DFT results

| compound | case | functional | remark | shortest W–W bond length [Å] | maximum bond distance r_max(W–W) [Å] | length of the W-F bond to the adsorbed species [Å] | tungsten–tungsten bond length to the adsorbed species [Å] |
|---|---|---|---|---|---|---|---|
| bare (110)-oriented tungsten surface | surface W atom (bonded to 10 W, and to F and W of the adsorbate; level with the adsorbate-free surface's top heavy atom; one of 2 alike) beside the adsorbed product of the step WF6 → WF5* + F*, surface coverage 0.88 nm⁻² | r²SCAN+rVV10 | the product may have lower forms | 2.68 | 3.39 | 2.21 | 2.65 |